{"formula": "YCuIn", "sg": "P6_3/mmc, #194", "xc": "r²SCAN", "B0 [GPa]": 77}